DFT results

Ta3NbC4 in Pmmm; r2SCAN (remark: doubtful); DOS within ~0.2 eV of E_F 0.301 states/eV per atom